Computed values

We ran vdW-DF2 on monoclinic HfRe2S3Se2Te [Cm, monoclinic] (remark: doubtful: it includes the strain energy of another functional's geometry) and found that its E_mix (ref. Hf3S3Se2Te and Re3S3Se2Te, both Cm) is -71.65 meV per atom.